NbTe2 [P63/mmc], sheet, 1 layer by HSE06+D3(BJ) => workfunction 4.74 eV
hexagonal AlAuNb [P6_3/mmc, hexagonal], (11-20) face, 8.8 Å thick by DFT (PBEsol) => workfunction 4.70 eV
tetragonal Zr2Hf3CN4 [I4mm, tetragonal], (110) face, 9.1 Å thick by HISS => workfunction 1.93 eV
monoclinic CuTi4Si4 [C2/m, monoclinic], (010) face, 3.6 Å thick by DFT (LDA) => workfunction 3.95 eV
monoclinic Ga5Mg [C2/m, monoclinic], (010) face, 8.0 Å thick by DFT (PBEsol) => workfunction 4.24 eV
ZnZr2C, (001)-oriented film, roughly 9 angstroms thick, using the ordered phase's crystallographic axes, outermost zinc atoms replaced by lithium by SG4 => workfunction 3.42 eV
tetragonal La2Mg3Sr [P4/mmm, tetragonal], (110) face, 8.4 Å thick by DFT (PBEsol) => workfunction 3.18 eV
PdAuIn [R-3m], (11-20) surface, 6.6 Å film by hybrid DFT (HSE06) => workfunction 4.44 eV
tetragonal AlMoNbTi [P4mm, tetragonal], (110) face, 4.6 Å thick by DFT (PBEsol) => workfunction 4.77 eV
Al2Co2Ti, (100)-oriented film, ~11 Å thick by DFT (PBEsol) => workfunction 3.95 eV
trigonal In2AgSc3 [P-3m1, trigonal], (10-10) face, 4.3 Å thick by DFT (LDA) => workfunction 3.30 eV
orthorhombic CuZrHfSi4 [Cmcm, orthorhombic], (001) face, 9.1 Å thick by DFT (r2SCAN) => workfunction 4.42 eV
monoclinic MoSi3C4 [Cm, monoclinic], (010) face, 7.7 Å thick by MS-PBEl => workfunction 4.39 eV
cubic AlFeCrHf [F-43m, cubic], (110) face, 4.3 Å thick by DFT (LDA) => workfunction 3.95 eV
tetragonal RuCeSi3 [I4mm, tetragonal], (100) face, 6.2 Å thick by hybrid DFT (HSE06) => workfunction 4.15 eV
VAu [P21/m], (010) surface, 8.2 Å film by r2SCAN+SOC => workfunction 4.25 eV
PtGeTe [P213], (001) surface, 6.3 Å film by DFT (PBEsol) => workfunction 4.41 eV
tetragonal Sn4CuCo [P4/mmm, tetragonal], (101) face, 3.6 Å thick by PBEsol+SOC => workfunction 4.26 eV
Ga2Ir2ScMg, (11-20)-oriented film, roughly 9 Å in thickness, outermost Ga sites occupied by Ge by HISS (remark: doubtful) => workfunction 4.49 eV
orthorhombic Ni3Pt3Co [Imm2, orthorhombic], (010) face, 9.0 Å thick by DFT (LDA) => workfunction 5.32 eV
monoclinic Sr2O5I [C2, monoclinic], (100) face, 13.6 Å thick by MS0 (remark: doubtful: the cells may differ in a second way, such as a distortion that only some of them made, so their differences needn't come from the stated change) => workfunction 3.49 eV
Hf2NbTe6 [C2/m], sheet, 2 layers by DFT (LDA) => workfunction 4.95 eV
ZnRhSr, (100)-oriented film, roughly 9 angstroms thick, using the ordered phase's crystallographic axes, outermost rhodium atoms replaced by copper by DFT (PBEsol) => workfunction 3.12 eV
FeCo5Ni2 [I4/mmm], (100) surface, 3.5 Å film by r2SCAN+rVV10 => workfunction 4.55 eV
Cu3RuY4, (110)-oriented film, roughly 7 Å in thickness, outermost Cu sites occupied by Ni by DFT (r2SCAN) => workfunction 3.38 eV
Mg2ScZn [I4/mmm], (100) surface, 4.5 Å film by SOGGA => workfunction 3.64 eV
orthorhombic Y3CTe [Cmcm, orthorhombic], (100) face, 7.6 Å thick by SOGGA => workfunction 2.96 eV
tetragonal Y2SiS [I4_1/amd, tetragonal], (110) face, 9.9 Å thick by r2SCAN+SOC => workfunction 3.72 eV
orthorhombic IrLaGe2 [Cmcm, orthorhombic], (001) face, 6.6 Å thick by hybrid DFT (HSE06) => workfunction 4.00 eV
PdV, (001)-oriented film, roughly 12 Å in thickness, outermost Pd sites occupied by Ni by DFT (LDA) => workfunction 5.16 eV
TaCo4Al5 [P4/mmm], (110) surface, 6.0 Å film by mBEEF => workfunction 4.74 eV
YbNi4P2 [P42/mnm], (001) surface, 8.8 Å film by r2SCAN-L => workfunction 4.08 eV